DFT results

low-density amorphous SiO2 network, reaction Si-O + HF → Si-F + H-O of one molecule with one Si-O bond, attack on Si bonded to 4 O, cleaving one typical 1.61 Å bond to O that bridges 2 Si at 146°; PBE0-D3(BJ) on r2SCAN+rVV10 geometries (remark: barely checked against measurements; the glass is a bond-switching model; probably about 0.2 eV too low, to judge by coupled cluster on molecules; the attacked bond doesn't fully break); TS energy (relative to the isolated molecule and bare glass): 1.09 eV; reaction barrier measured from the molecule's most stable state beside the bond: 1.40 eV